Simulation summary

When Cu2TcI6 [R-3] is calculated with HSE06, the calculated lowest direct bandgap is 1.23 eV.

When cubic NiPtF6 [No. 225] is calculated with r²SCAN+U, the electron effective mass m_n* (density of states) is 3.3 m₀, the conduction band effective density of states N_c at 300 K is 1.5e+20 cm^-3, the gap to the next-higher conduction band in the same spin channel is 0.34 eV, the hole eff. mass is 4.8 m₀, the DOS effective mass m*_DOS (holes) is 19 m₀ and the hole effective density of states (Nv) at 300 K is 2.1e+21 cm^-3.